Crystal  Case  Functional  Remark  Result
a-Ga-Zn-O (cation ratio Ga:Zn = 1:1)  O atom (bonded to 3 Ga and 1 Zn at 1.92 to 2.18 Å), defect-free quenched configuration #3  r²SCAN  such values missed their lab check; a learned potential made the glass  quadrupole coupling C_Q of ¹⁷O 2.67 MHz; field-gradient asymmetry η 0.54
amorphous Ga-Zn oxide (Ga:Zn = 5:1)  O atom (bonded to 3 Ga; 3.28 Å from the defect) at interstitial H (charge -1; as a hydroxyl; nearest metals Zn at 2.5 Å, Ga at 2.5 Å, Ga at 2.5 Å, Ga at 2.6 Å and Ga at 2.8 Å)  LAK on r2SCAN geometries  such values missed their lab check; a learned potential made the glass; metals trap two of the electrons; includes a lasting rearrangement of the glass  quadrupole coupling C_Q of ¹⁷O 4.18 MHz
a-In-Zn-O (cation ratio In:Zn = 5:1)  O atom (bonded to 2 In and 1 Zn; 3.57 Å from the defect) at interstitial H (charge +1; as a hydroxyl; nearest metals In at 2.6 Å, In at 2.7 Å, In at 2.8 Å, In at 2.9 Å and In at 3.1 Å)  r²SCAN  such values missed their lab check; a learned potential made the glass  quadrupole coupling C_Q of ¹⁷O -2.28 MHz; field-gradient asymmetry η 0.73
a-In-Zn-O (cation ratio In:Zn = 1:2)  O atom (bonded to 3 In and 1 Zn; 2.96 Å from the defect) at an O vacancy holding one H (charge -1; as H on metal; the missing O was bonded to 3 In and 1 Zn; nearest metals In at 2.2 Å, In at 2.2 Å, Zn at 2.3 Å, In at 2.3 Å and In at 3.1 Å)  HSE06 on r2SCAN geometries  such values missed their lab check; a learned potential made the glass; it may ionize in a larger cell; metals trap two of the electrons, and in HSE06 such forms are almost never as stable as charge +1  quadrupole coupling C_Q of ¹⁷O 1.94 MHz
amorphous Ga-Zn oxide (Ga:Zn = 1:5)  O atom (bonded to 4 Zn; 3.43 Å from the defect) at interstitial H (charge +1; as a hydroxyl; nearest metals Zn at 2.4 Å, Zn at 2.4 Å, Zn at 2.5 Å, Zn at 2.5 Å and Zn at 2.7 Å)  r²SCAN  such values missed their lab check; a learned potential made the glass  quadrupole coupling C_Q of ¹⁷O -2.68 MHz; field-gradient asymmetry η 0.79
amorphous phase of In-Ga-Zn-O with 1:2:1 cation stoichiometry  O atom (bonded to 1 In, 1 Ga and 1 Zn; to 2 In, 1 Ga and 1 Zn without the defect; 2.78 Å from the defect) at interstitial H (charge -1; as H on metal; nearest metals Zn at 1.6 Å, Ga at 1.8 Å, Ga at 2.6 Å, Ga at 3.2 Å and In at 3.2 Å)  HSE06 on r2SCAN geometries  such values missed their lab check; a learned potential made the glass; usually not the lowest form at this charge; includes a lasting rearrangement of the glass  quadrupole coupling C_Q of ¹⁷O 4.00 MHz
a-In-Ga-O (cation ratio In:Ga = 1:2)  O atom (bonded to 1 In and 2 Ga; to 2 Ga without the defect; 3.00 Å from the defect) at an O vacancy holding two H (charge +2; as one H on metal and a hydroxyl; the missing O was bonded to 2 In and 1 Ga; nearest metals Ga at 1.9 Å, In at 2.7 Å, Ga at 3.0 Å, Ga at 3.2 Å and In at 3.4 Å)  HSE06 on r2SCAN geometries  such values missed their lab check; a learned potential made the glass  quadrupole coupling C_Q of ¹⁷O 4.45 MHz
amorphous In-Ga-Zn oxide (In:Ga:Zn = 2:3:1)  O atom (neighbours Ga at 1.84 Å (which has 4 O), Ga at 1.95 Å (4 O), In at 2.12 Å (6 O); 2.35 Å from the defect) at interstitial H (charge -1; as H on metal; nearest metals Zn at 1.6 Å, Ga at 1.7 Å, Ga at 3.2 Å, Ga at 3.5 Å and Zn at 3.6 Å)  LAK on r2SCAN geometries  such values missed their lab check; a learned potential made the glass; usually not the lowest form at this charge  quadrupole coupling C_Q of ¹⁷O 5.70 MHz; field-gradient asymmetry η 0.51
amorphous phase of In-Ga-Zn-O with 10:1:1 cation stoichiometry  O atom (bonded to 4 In at 2.13 to 2.35 Å), defect-free quenched configuration #5  HSE06 on r2SCAN geometries  such values missed their lab check; a learned potential made the glass; the sign means little, as η is near 1  quadrupole coupling C_Q of ¹⁷O -3.28 MHz
amorphous phase of In-Ga-Zn-O with 5:1:3 cation stoichiometry  O atom (bonded to 2 In and 2 Zn; 3.30 Å from the defect) at interstitial H (charge -1; as H on metal; nearest metals Zn at 1.7 Å, In at 1.9 Å, Zn at 2.6 Å, In at 3.2 Å and In at 3.3 Å)  LAK on r2SCAN geometries  such values missed their lab check; a learned potential made the glass; usually not the lowest form at this charge; includes a lasting rearrangement of the glass  quadrupole coupling C_Q of ¹⁷O -1.34 MHz
melt-quenched amorphous InGaZnO$_4$ (quench rate 270 K/ps)  O atom (bonded to 1 In, 1 Ga and 1 Zn; 3.74 Å from the defect) at interstitial H (charge +1; as a hydroxyl; nearest metals Zn at 2.6 Å, In at 2.6 Å, In at 2.7 Å, Zn at 2.9 Å and Ga at 3.2 Å)  HSE06 on r2SCAN geometries  such values missed their lab check; a learned potential made the glass; includes a lasting rearrangement of the glass  quadrupole coupling C_Q of ¹⁷O 4.81 MHz
a-In-Ga-O (cation ratio In:Ga = 1:5)  O atom (bonded to 3 Ga; 3.40 Å from the defect) at an O vacancy (charge 0; the missing O was bonded to 3 Ga; nearest metals Ga at 1.4 Å, Ga at 1.7 Å, Ga at 2.1 Å, Ga at 3.1 Å and Ga at 3.6 Å)  HSE06 on r2SCAN geometries  such values missed their lab check; a learned potential made the glass  quadrupole coupling C_Q of ¹⁷O 5.70 MHz
amorphous phase of In-Ga-Zn-O with 2:1:3 cation stoichiometry  O atom (bonded to 3 In; to 3 In and 1 Zn without the defect; 3.37 Å from the defect) at an O vacancy with one H 3.6 Å away (charge -1; as H on metal; the missing O was bonded to 1 In, 2 Ga and 1 Zn; the metals nearest to the vacant site are Ga at 1.3 Å, In at 1.7 Å, Zn at 2.7 Å, Ga at 3.1 Å and Zn at 3.3 Å)  HSE06 on r2SCAN geometries  such values missed their lab check; a learned potential made the glass; metals trap two of the electrons, and in HSE06 such forms are almost never as stable as charge +1  quadrupole coupling C_Q of ¹⁷O 3.55 MHz
amorphous phase of In-Ga-Zn-O with 4:1:1 cation stoichiometry  O atom (bonded to 3 In at 2.04 to 2.23 Å), defect-free quenched configuration #6  r²SCAN  such values missed their lab check; a learned potential made the glass  quadrupole coupling C_Q of ¹⁷O 5.24 MHz; field-gradient asymmetry η 0.62
amorphous phase of In-Ga-Zn-O with 5:1:6 cation stoichiometry  O atom (bonded to 3 In; 3.53 Å from the defect) at interstitial H (charge -1; as H on metal; nearest metals Zn at 1.6 Å, In at 2.0 Å, In at 3.3 Å, In at 3.3 Å and Zn at 3.4 Å)  LAK on r2SCAN geometries  such values missed their lab check; a learned potential made the glass; usually not the lowest form at this charge  quadrupole coupling C_Q of ¹⁷O 4.66 MHz
a-In-Ga-O (cation ratio In:Ga = 3:1)  O atom (bonded to 4 In; 2.88 Å from the defect) at interstitial H (charge -1; as a hydroxyl; nearest metals In at 2.5 Å, In at 2.5 Å, In at 2.6 Å, In at 2.8 Å and In at 3.2 Å)  r²SCAN  such values missed their lab check; a learned potential made the glass; metals trap two of the electrons, and in HSE06 such forms are almost never as stable as charge +1; includes a lasting rearrangement of the glass  quadrupole coupling C_Q of ¹⁷O -1.61 MHz; field-gradient asymmetry η 0.73
a-In-Zn-O (cation ratio In:Zn = 2:1)  O atom (bonded to 3 In at 2.07 to 2.08 Å), defect-free quenched configuration #5  r²SCAN  such values missed their lab check; a learned potential made the glass  quadrupole coupling C_Q of ¹⁷O 3.49 MHz; field-gradient asymmetry η 0.45
amorphous phase of In-Ga-Zn-O with 1:1:2 cation stoichiometry  O atom (of a hydroxyl; neighbours Zn at 1.97 Å (which has 4 O), Zn at 2.00 Å (4 O), Zn at 2.38 Å (4 O); H at 0.982 Å; 0.98 Å from the defect) at interstitial H (charge +1; as a hydroxyl; nearest metals Zn at 2.3 Å, Zn at 2.4 Å, Ga at 2.8 Å, Zn at 3.1 Å and Ga at 3.2 Å)  LAK on r2SCAN geometries  such values missed their lab check; a learned potential made the glass  quadrupole coupling C_Q of ¹⁷O 5.42 MHz; field-gradient asymmetry η 0.75
amorphous In-Ga oxide (In:Ga = 2:1)  O atom (bonded to 1 In and 2 Ga; 3.24 Å from the defect) at an O vacancy (charge +2; the missing O was bonded to 3 In; nearest metals In at 2.3 Å, In at 2.6 Å, Ga at 2.9 Å, In at 3.3 Å and Ga at 3.4 Å)  LAK on r2SCAN geometries  such values missed their lab check; a learned potential made the glass  quadrupole coupling C_Q of ¹⁷O 5.31 MHz
amorphous In-Ga oxide (In:Ga = 1:1)  O atom (bonded to 1 In and 2 Ga; 2.86 Å from the defect) at interstitial H (charge +1; as a hydroxyl; nearest metals Ga at 2.5 Å, In at 2.6 Å, In at 2.9 Å, Ga at 3.1 Å and Ga at 3.2 Å)  HSE06 on r2SCAN geometries  such values missed their lab check; a learned potential made the glass  quadrupole coupling C_Q of ¹⁷O 3.91 MHz
a-Ga-Zn-O (cation ratio Ga:Zn = 1:2)  O atom (bonded to 2 Ga and 2 Zn; 3.99 Å from the defect) at interstitial H (charge +1; as a hydroxyl; nearest metals Zn at 2.4 Å, Zn at 2.5 Å, Ga at 2.6 Å, Zn at 2.7 Å and Ga at 3.4 Å)  LAK on r2SCAN geometries  such values missed their lab check; a learned potential made the glass; includes a lasting rearrangement of the glass  quadrupole coupling C_Q of ¹⁷O -2.58 MHz
amorphous phase of In-Ga-Zn-O with 2:1:1 cation stoichiometry  O atom (bonded to 2 In, 1 Ga and 1 Zn; 3.85 Å from the defect) at an O vacancy holding one H (charge +1; as H on metal; the missing O was bonded to 3 In and 1 Zn; nearest metals In at 2.0 Å, Zn at 2.0 Å, In at 2.3 Å, In at 2.4 Å and Ga at 3.2 Å)  LAK on r2SCAN geometries  such values missed their lab check; a learned potential made the glass  quadrupole coupling C_Q of ¹⁷O -2.56 MHz
amorphous phase of In-Ga-Zn-O with 1:4:1 cation stoichiometry  O atom (bonded to 1 In and 2 Ga at 1.83 to 2.12 Å), defect-free quenched configuration #3  r²SCAN  such values missed their lab check; a learned potential made the glass  quadrupole coupling C_Q of ¹⁷O 5.72 MHz; field-gradient asymmetry η 0.38
amorphous phase of In-Ga-Zn-O with 3:1:1 cation stoichiometry  O atom (neighbours Ga at 1.92 Å (which has 5 O), In at 2.10 Å (5 O), In at 2.15 Å (6 O); 2.5 Å from the defect) at an O vacancy holding one H (charge -1; as H on metal; the missing O was bonded to 2 In and 1 Ga; nearest metals In at 2.0 Å, Ga at 2.2 Å, In at 2.3 Å, In at 3.4 Å and Ga at 3.6 Å)  LAK on r2SCAN geometries  such values missed their lab check; a learned potential made the glass; metals trap two of the electrons, and in HSE06 such forms are almost never as stable as charge +1  quadrupole coupling C_Q of ¹⁷O 3.80 MHz; field-gradient asymmetry η 0.12
amorphous Ga2O3  O atom (bonded to 3 Ga; 3.39 Å from the defect) at interstitial H (charge -1; as a hydroxyl; nearest metals Ga at 2.4 Å, Ga at 2.5 Å, Ga at 2.8 Å, Ga at 3.0 Å and Ga at 3.0 Å)  LAK on r2SCAN geometries  such values missed their lab check; a learned potential made the glass; metals trap two of the electrons; includes a lasting rearrangement of the glass  quadrupole coupling C_Q of ¹⁷O 4.56 MHz
amorphous In2O3  O atom (bonded to 3 In; to 4 In without the defect; 3.94 Å from the defect) at an O vacancy (charge 0; the missing O was bonded to 4 In; nearest metals In at 1.9 Å, In at 2.1 Å, In at 2.3 Å, In at 2.8 Å and In at 3.9 Å)  r²SCAN  such values missed their lab check; a learned potential made the glass; the structure isn't a minimum in HSE06; it may ionize in a larger cell  quadrupole coupling C_Q of ¹⁷O -4.41 MHz; field-gradient asymmetry η 0.72
a-Ga-Zn-O (cation ratio Ga:Zn = 2:1)  O atom (bonded to 2 Ga and 1 Zn at 1.82 to 1.88 Å), defect-free quenched configuration #8  r²SCAN  such values missed their lab check; a learned potential made the glass  quadrupole coupling C_Q of ¹⁷O 5.71 MHz; field-gradient asymmetry η 0.20
amorphous phase of In-Ga-Zn-O with 3:2:1 cation stoichiometry  O atom (bonded to 3 In and 1 Ga; 3.57 Å from the defect) at an O vacancy (charge 0; the missing O was bonded to 3 In and 1 Ga; nearest metals Ga at 1.6 Å, In at 2.0 Å, In at 2.6 Å, In at 2.6 Å and In at 3.6 Å)  LAK on r2SCAN geometries  such values missed their lab check; a learned potential made the glass  quadrupole coupling C_Q of ¹⁷O -2.35 MHz
a-In-Zn-O (cation ratio In:Zn = 1:5)  O atom (bonded to 1 In and 2 Zn; to 2 In and 2 Zn without the defect; 1.58 Å from the defect) at interstitial H (charge +1; as a hydroxyl; nearest metals Zn at 2.3 Å, Zn at 2.4 Å, In at 2.5 Å, In at 2.7 Å and Zn at 2.9 Å)  r²SCAN  such values missed their lab check; a learned potential made the glass  quadrupole coupling C_Q of ¹⁷O -3.20 MHz; field-gradient asymmetry η 0.53